r2SCAN predicts that Ho2In in P63/mmc has a site moments without 4f moments (In) of -0.04 μB.
r2SCAN predicts that B2 TbCd has a site moments without 4f moments (Tb) of 0.05 μB.
r²SCAN+rVV10 predicts that Ho6MnTe2 in P-62m, No. 189 has a site moments without 4f moments (Mn) of 3.41 μB.
r²SCAN+U gives Er2CuB4O10 in P21/c a site moments without 4f moments (Cu) of 0.71 μB.
r²SCAN+U predicts that PrCu3Ru4O12 in Im-3 has a site moments without 4f moments (Ru) of 1.02 μB.
r²SCAN+U predicts that orthorhombic holmium nickel oxide has a site moments without 4f moments (Ni) of 1.14 μB.
r2SCAN gives Sr3Pm2PuN6 in C2/m, No. 12 a site moments without 4f moments (Pu) of 2.46 μB.
r²SCAN+U predicts that HoCoB5O10 in P2_1/c, No. 14 has a site moments without 4f moments (Co) of 2.62 μB.
r²SCAN+U gives double perovskite Sm2NiMnO6 a site moments without 4f moments (Ni) of 1.65 μB and a site moments without 4f moments (Mn) of 2.72 μB.
r2SCAN gives PrNi5 in P6/mmm, No. 191 a site moments without 4f moments (Pr) of -0.07 μB.
r²SCAN+U predicts that TbCuB5O10 in Ibam, No. 72 has a site moments without 4f moments (Cu) of 0.74 μB.
r²SCAN+rVV10 predicts that Tl3Er3US8 in R-3m, No. 166 has a site moments without 4f moments (U) of 1.87 μB.
r²SCAN+U+rVV10 gives HoCrBr6 in C2, No. 5 a site moments without 4f moments (Cr) of 2.91 μB.
r2SCAN gives Nd3VO4Se3 in Pm, No. 6 a site moments without 4f moments (V) of 1.50 μB.
r2SCAN predicts that Pm6NiSi2S14 in P3, No. 143 has a site moments without 4f moments (Ni) of 1.43 μB.
r2SCAN gives SmFeB4 in Pbam, No. 55 a site moments without 4f moments (Fe) of 1.78 μB.
r²SCAN+rVV10 gives Pm7RhBr12 in R-3, No. 148 a site moments without 4f moments (Rh) of 0.07 μB.
r2SCAN predicts that Nd2Fe15Al2 in R-3m, No. 166 has a site moments without 4f moments (Nd) of -0.35 μB and a site moments without 4f moments (Al) of -0.15 μB.
r²SCAN+rVV10 gives Cs2Er2PaS6 in C2/m, No. 12 a site moments without 4f moments (Pa) of 0.91 μB.
r²SCAN+U gives BaPr2CuO5 in P4/mbm, No. 127 a site moments without 4f moments (Cu) of 0.63 μB.